Computed values

crystal	system	functional	remark	result
oxygen vacancy with added NH near the interface of orthorhombic Hf0.5Zr0.5O2(100) on amorphous Al2O3	0.7 Å into the amorphous Al2O3 from interface 1	r²SCAN	one site in one model; a lower structure may be missing; not checked against measurements	passivation reaction energy (negative if exothermic) exchanging atoms with N2 molecules and H2 molecules (Fermi level at mid-gap of orthorhombic Hf0.5Zr0.5O2) 0.22 eV; passivation reaction energy (negative if exothermic) from NH3, releasing H2 (Fermi level at mid-gap of orthorhombic Hf0.5Zr0.5O2) 1.21 eV
O vacancy with added NH near the interface of HfO2/SiO2 on Si(001) (model 2)	0.0 Å into the Si from interface 1, the upper (001) face of Si against SiO2	HSE	one site in one model; not checked against measurements	passivation reaction energy (exothermic negative), exchanging atoms with N2 and H2 gas molecules, Fermi level at mid-gap of silicon -2.05 eV; reaction energy for defect + NH3 → passivated defect + H2 (negative if exothermic), Fermi level at midgap of Si -0.94 eV
an O vacancy with added NH near the interface of orthorhombic Hf0.5Zr0.5O2(100) on amorphous SiO2	0.3 Å into the orthorhombic Hf0.5Zr0.5O2 from interface 1	r²SCAN	one site in one model; not checked against measurements	passivation reaction energy (negative if exothermic) exchanging atoms with N2 molecules and H2 molecules (Fermi level at mid-gap of orthorhombic Hf0.5Zr0.5O2) -1.28 eV; passivation reaction energy (negative if exothermic) from NH3, releasing H2 (Fermi level at mid-gap of orthorhombic Hf0.5Zr0.5O2) -0.29 eV
O vacancy with added NH near the interface of amorphous SiO2 on amorphous InGaZnO4	2.2 Å into the amorphous InGaZnO4 from interface 1	r²SCAN	one site in one model; a lower structure may be missing; not checked against measurements	passivation reaction energy, atom exchange with N2 and H2 molecules, negative for an exothermic reaction, with the Fermi level at mid-gap of amorphous InGaZnO4 0.28 eV; ΔE_rxn for passivation from NH3 releasing H2 (exothermic negative), at mid-gap E_F of amorphous InGaZnO4 1.27 eV